Calculated properties

[DFT-r2SCAN] amorphous Ga-Zn-O with Ga:Zn = 1:1, O atom (bonded to 2 Ga and 1 Zn at 1.86 to 1.97 Å), quenched, defect-free, sample ID 6 (remark: such values missed their lab check; a learned potential made the glass): quadrupole coupling C_Q of ¹⁷O = 5.22 MHz, field-gradient asymmetry η = 0.45
[HSE06 on r2SCAN geometries] In-Ga-Zn oxide (amorphous, 1:3:6 metal atomic ratio), O atom (bonded to 2 Ga and 2 Zn; 1.78 Å from the defect) at an O vacancy with one H 4.0 Å away (charge -1; as H on metal; the missing O was bonded to 2 Ga and 2 Zn; the metals nearest to the vacant site are Ga at 1.3 Å, Zn at 1.8 Å, Zn at 2.0 Å, Zn at 3.1 Å and Ga at 3.6 Å) (remark: such values missed their lab check; a learned potential made the glass; metals trap two of the electrons, and in HSE06 such forms are almost never as stable as charge +1; includes a lasting rearrangement of the glass): quadrupole coupling C_Q of ¹⁷O = 2.78 MHz
[DFT-r2SCAN] amorphous In-Ga-Zn oxide (In:Ga:Zn = 3:1:1), O atom (bonded to 1 In, 1 Ga and 1 Zn at 1.81 to 2.08 Å), defect-free, quenched sample 6 (remark: such values missed their lab check; a learned potential made the glass): quadrupole coupling C_Q of ¹⁷O = 4.57 MHz, field-gradient asymmetry η = 0.45
[DFT-r2SCAN] low-density amorphous structure of InGaZnO4 at 5.24 grams per cubic centimetre, O atom (bonded to 1 In, 1 Ga and 2 Zn; to 1 In, 1 Ga and 1 Zn without the defect; 3.69 Å from the defect) at interstitial H (charge +1; as a hydroxyl; nearest metals Ga at 2.4 Å, Ga at 2.6 Å, In at 2.8 Å, In at 3.1 Å and Zn at 3.3 Å) (remark: such values missed their lab check; a learned potential made the glass; includes a lasting rearrangement of the glass): quadrupole coupling C_Q of ¹⁷O = 3.26 MHz, field-gradient asymmetry η = 0.22
[DFT-r2SCAN] In-Ga-Zn oxide (amorphous, 4:1:1 metal atomic ratio), O atom (bonded to 2 In and 1 Zn at 1.97 to 2.13 Å), quenched, defect-free, sample ID 7 (remark: such values missed their lab check; a learned potential made the glass): quadrupole coupling C_Q of ¹⁷O = 5.35 MHz, field-gradient asymmetry η = 0.42
[HSE06 on r2SCAN geometries] amorphous In-Ga-Zn oxide (In:Ga:Zn = 5:1:3), O atom (bonded to 2 In and 2 Zn at 1.92 to 2.20 Å), defect-free, quenched sample 5 (remark: such values missed their lab check; a learned potential made the glass): quadrupole coupling C_Q of ¹⁷O = 2.29 MHz
[HSE06 on r2SCAN geometries] amorphous In-Zn-O with In:Zn = 1:3, O atom (bonded to 1 In and 3 Zn at 1.96 to 2.47 Å), quenched, defect-free, sample ID 5 (remark: such values missed their lab check; a learned potential made the glass): quadrupole coupling C_Q of ¹⁷O = -2.32 MHz
[DFT-r2SCAN] amorphous In-Ga-O with In:Ga = 1:5, O atom (bonded to 3 Ga; 3.05 Å from the defect) at an O vacancy holding one H (charge +1; as H on metal; the missing O was bonded to 4 Ga; nearest metals Ga at 1.9 Å, Ga at 2.2 Å, Ga at 2.3 Å, Ga at 2.5 Å and Ga at 3.3 Å) (remark: such values missed their lab check; a learned potential made the glass; the sign means little, as η is near 1): quadrupole coupling C_Q of ¹⁷O = -5.04 MHz, field-gradient asymmetry η = 0.91
[HSE06 on r2SCAN geometries] amorphous In-Ga-O with In:Ga = 1:2, O atom (bonded to 2 In and 1 Ga at 1.82 to 2.24 Å), quenched, defect-free, sample ID 3 (remark: such values missed their lab check; a learned potential made the glass): quadrupole coupling C_Q of ¹⁷O = 5.66 MHz
[HSE06 on r2SCAN geometries] amorphous Ga-Zn-O with Ga:Zn = 1:2, O atom (bonded to 1 Ga and 3 Zn; to 4 Zn without the defect; 3.75 Å from the defect) at interstitial H (charge +1; as a hydroxyl; nearest metals Zn at 2.3 Å, Zn at 2.4 Å, Ga at 2.6 Å, Zn at 2.7 Å and Zn at 3.1 Å) (remark: such values missed their lab check; a learned potential made the glass; includes a lasting rearrangement of the glass): quadrupole coupling C_Q of ¹⁷O = -2.17 MHz
[DFT-r2SCAN] In-Ga-Zn oxide (amorphous, 10:1:1 metal atomic ratio), O atom (bonded to 4 In at 2.07 to 2.28 Å), quenched, defect-free, sample ID 7 (remark: such values missed their lab check; a learned potential made the glass): quadrupole coupling C_Q of ¹⁷O = -2.37 MHz, field-gradient asymmetry η = 0.19
[LAK on r2SCAN geometries] amorphous Ga-Zn-O with Ga:Zn = 5:1, O atom (of a hydroxyl; neighbours Ga at 1.90 Å (which has 4 O), Ga at 1.90 Å (4 O); H at 0.969 Å; 0.97 Å from the defect) at interstitial H (charge +1; as a hydroxyl; nearest metals Ga at 2.5 Å, Ga at 2.5 Å, Ga at 2.8 Å, Zn at 3.1 Å and Zn at 3.3 Å) (remark: such values missed their lab check; a learned potential made the glass): quadrupole coupling C_Q of ¹⁷O = 7.41 MHz, field-gradient asymmetry η = 0.78
[HSE06 on r2SCAN geometries] amorphous In-Zn-O with In:Zn = 1:5, O atom (bonded to 2 In and 3 Zn; 3.89 Å from the defect) at interstitial H (charge +1; as a hydroxyl; nearest metals Zn at 2.3 Å, Zn at 2.4 Å, Zn at 2.5 Å, Zn at 2.6 Å and Zn at 3.1 Å) (remark: such values missed their lab check; a learned potential made the glass): quadrupole coupling C_Q of ¹⁷O = -1.06 MHz
[DFT-r2SCAN] In-Ga-Zn oxide (amorphous, 2:1:3 metal atomic ratio), O atom (neighbours Ga at 1.92 Å (which has 4 O), In at 2.19 Å (6 O), In at 2.21 Å (5 O), In at 2.43 Å (6 O); 2.69 Å from the defect) at an O vacancy (charge +2; the missing O was bonded to 3 In and 1 Zn; nearest metals In at 2.2 Å, Zn at 2.4 Å, In at 2.4 Å, In at 2.5 Å and Zn at 2.8 Å) (remark: such values missed their lab check; a learned potential made the glass): quadrupole coupling C_Q of ¹⁷O = -3.52 MHz, field-gradient asymmetry η = 0.74
[DFT-r2SCAN] In-Ga-Zn oxide (amorphous, 2:3:1 metal atomic ratio), O atom (bonded to 1 In, 1 Ga and 1 Zn at 1.85 to 2.09 Å), quenched, defect-free, sample ID 3 (remark: such values missed their lab check; a learned potential made the glass): quadrupole coupling C_Q of ¹⁷O = 4.69 MHz, field-gradient asymmetry η = 0.36
[HSE06 on r2SCAN geometries] amorphous Ga-Zn-O with Ga:Zn = 2:1, O atom (bonded to 2 Ga and 1 Zn; 3.24 Å from the defect) at an O vacancy (charge 0; the missing O was bonded to 2 Ga and 1 Zn; nearest metals Ga at 1.4 Å, Ga at 1.5 Å, Zn at 2.1 Å, Zn at 3.1 Å and Ga at 3.1 Å) (remark: such values missed their lab check; a learned potential made the glass): quadrupole coupling C_Q of ¹⁷O = 5.41 MHz
[HSE06 on r2SCAN geometries] amorphous In-Ga-O with In:Ga = 2:1, O atom (bonded to 2 In and 1 Ga at 1.98 to 2.16 Å), quenched, defect-free, sample ID 4 (remark: such values missed their lab check; a learned potential made the glass): quadrupole coupling C_Q of ¹⁷O = 4.69 MHz
[DFT-r2SCAN] In-Ga-Zn oxide (amorphous, 1:2:1 metal atomic ratio), O atom (neighbours Ga at 1.93 Å (which has 4 O), Ga at 1.93 Å (4 O), Zn at 1.99 Å (4 O), Zn at 2.20 Å (4 O); 2.36 Å from the defect) at an O vacancy (charge +2; the missing O was bonded to 1 In, 2 Ga and 1 Zn; nearest metals In at 2.2 Å, Ga at 2.3 Å, Ga at 2.3 Å, Zn at 2.4 Å and Ga at 3.2 Å) (remark: such values missed their lab check; a learned potential made the glass; includes a lasting rearrangement of the glass; the sign means little, as η is near 1): quadrupole coupling C_Q of ¹⁷O = 2.11 MHz, field-gradient asymmetry η = 0.91
[DFT-r2SCAN] amorphous Ga-Zn oxide (Ga:Zn = 1:5), O atom (bonded to 1 Ga and 3 Zn at 1.86 to 2.15 Å), defect-free, quenched sample 3 (remark: such values missed their lab check; a learned potential made the glass): quadrupole coupling C_Q of ¹⁷O = 3.15 MHz, field-gradient asymmetry η = 0.51
[HSE06 on r2SCAN geometries] amorphous In-Zn-O with In:Zn = 1:1, O atom (bonded to 2 In and 2 Zn; to 1 In and 3 Zn without the defect; 2.38 Å from the defect) at interstitial H (charge -1; as H on metal; nearest metals Zn at 1.6 Å, In at 2.0 Å, Zn at 2.4 Å, Zn at 2.7 Å and Zn at 3.1 Å) (remark: such values missed their lab check; a learned potential made the glass; usually not the lowest form at this charge; includes a lasting rearrangement of the glass): quadrupole coupling C_Q of ¹⁷O = -2.53 MHz
[DFT-r2SCAN] amorphous In-Ga-Zn oxide (In:Ga:Zn = 5:1:6), O atom (bonded to 3 In and 1 Zn; 2.82 Å from the defect) at interstitial H (charge -1; as a hydroxyl; nearest metals Zn at 2.6 Å, In at 2.7 Å, Ga at 2.8 Å, In at 2.9 Å and In at 2.9 Å) (remark: such values missed their lab check; a learned potential made the glass; it may ionize in a larger cell; metals trap two of the electrons, and in HSE06 such forms are almost never as stable as charge +1): quadrupole coupling C_Q of ¹⁷O = 1.46 MHz, field-gradient asymmetry η = 0.78
[DFT-r2SCAN] In-Ga-Zn oxide (amorphous, 3:2:1 metal atomic ratio), O atom (bonded to 3 In and 1 Zn at 2.02 to 2.38 Å), quenched, defect-free, sample ID 7 (remark: such values missed their lab check; a learned potential made the glass): quadrupole coupling C_Q of ¹⁷O = 3.76 MHz, field-gradient asymmetry η = 0.26
[LAK on r2SCAN geometries] amorphous In-Zn-O with In:Zn = 1:2, O atom (bonded to 2 In and 2 Zn; to 2 In and 1 Zn without the defect; 3.73 Å from the defect) at an O vacancy holding one H (charge -1; as H on metal; the missing O was bonded to 2 In and 2 Zn; nearest metals In at 1.9 Å, Zn at 2.1 Å, Zn at 2.1 Å, In at 2.2 Å and Zn at 3.5 Å) (remark: such values missed their lab check; a learned potential made the glass; it may ionize in a larger cell; metals trap two of the electrons, and in HSE06 such forms are almost never as stable as charge +1): quadrupole coupling C_Q of ¹⁷O = 2.74 MHz
[HSE06 on r2SCAN geometries] amorphous In-Zn-O with In:Zn = 2:1, O atom (bonded to 3 In and 1 Zn; 3.19 Å from the defect) at an O vacancy holding one H (charge -1; as H on metal; the missing O was bonded to 3 In; nearest metals In at 1.7 Å, In at 1.9 Å, In at 2.2 Å, In at 3.3 Å and In at 3.7 Å) (remark: such values missed their lab check; a learned potential made the glass; it may ionize in a larger cell; metals trap two of the electrons, and in HSE06 such forms are almost never as stable as charge +1; the sign means little, as η is near 1): quadrupole coupling C_Q of ¹⁷O = -2.52 MHz
[HSE06 on r2SCAN geometries] amorphous In-Ga oxide (In:Ga = 1:1), O atom (bonded to 2 In and 1 Ga; 2.88 Å from the defect) at an O vacancy (charge 0; the missing O was bonded to 1 In and 2 Ga; nearest metals Ga at 1.4 Å, In at 1.9 Å, Ga at 2.2 Å, In at 3.6 Å and Ga at 3.7 Å) (remark: such values missed their lab check; a learned potential made the glass): quadrupole coupling C_Q of ¹⁷O = 5.95 MHz
[LAK on r2SCAN geometries] amorphous In-Zn oxide (In:Zn = 5:1), O atom (bonded to 4 In; 3.91 Å from the defect) at an O vacancy holding two H (charge 0; as two H on metals; the missing O was bonded to 3 In; nearest metals In at 1.8 Å, In at 2.2 Å, In at 2.3 Å, In at 3.1 Å and In at 3.3 Å) (remark: such values missed their lab check; a learned potential made the glass; includes a lasting rearrangement of the glass): quadrupole coupling C_Q of ¹⁷O = 2.57 MHz
[LAK on r2SCAN geometries] amorphous In2O3 (a-In2O3), O atom (bonded to 3 In; 3.96 Å from the defect) at interstitial H (charge +1; as a hydroxyl; nearest metals In at 2.6 Å, In at 2.6 Å, In at 2.6 Å, In at 2.7 Å and In at 2.8 Å) (remark: such values missed their lab check; a learned potential made the glass): quadrupole coupling C_Q of ¹⁷O = 4.85 MHz
[LAK on r2SCAN geometries] amorphous In-Ga oxide (In:Ga = 3:1), O atom (bonded to 3 In and 1 Ga; 3.14 Å from the defect) at an O vacancy (charge +2; the missing O was bonded to 2 In and 2 Ga; nearest metals Ga at 2.0 Å, Ga at 2.1 Å, In at 2.6 Å, In at 2.7 Å and In at 3.6 Å) (remark: such values missed their lab check; a learned potential made the glass; the sign means little, as η is near 1): quadrupole coupling C_Q of ¹⁷O = -1.29 MHz
[HSE06 on r2SCAN geometries] amorphous Ga2O3 (a-Ga2O3), O atom (bonded to 3 Ga at 1.86 to 1.93 Å) (the 2nd highest in coupling of 3 such), quenched, defect-free, sample ID 5 (remark: such values missed their lab check; a learned potential made the glass): quadrupole coupling C_Q of ¹⁷O = 5.61 MHz
[HSE06 on r2SCAN geometries] In-Ga-Zn oxide (amorphous, 2:1:2 metal atomic ratio), O atom (bonded to 1 In, 1 Ga and 2 Zn; to 1 Ga and 2 Zn without the defect; 2.96 Å from the defect) at an O vacancy with one H 2.2 Å away (charge -1; as H on metal; the missing O was bonded to 1 In and 3 Zn; the metals nearest to the vacant site are Zn at 1.5 Å, In at 1.9 Å, Zn at 2.4 Å, Zn at 2.5 Å and Zn at 3.7 Å) (remark: such values missed their lab check; a learned potential made the glass; metals trap two of the electrons, and in HSE06 such forms are almost never as stable as charge +1): quadrupole coupling C_Q of ¹⁷O = -2.18 MHz